BeCu2PbS4 (I-42m, tetragonal) was studied in r2SCAN meta-GGA, where its average volume per atom equals 19.1 Å³/atom.
Within MACE-MPA-0 (machine-learned potential), Cd3HgSeS3 (Ima2, orthorhombic) is found to have a ΔH_f of -0.52 eV atom⁻¹.
Within AM05, CoCu3Al6 (P3m1, trigonal) is found to have a theoretical bandgap of 0.00 eV.
Within r2SCAN meta-GGA, CuPbF6 (P-3) is found to have a magnetic moment of 0.15 μ_B/atom.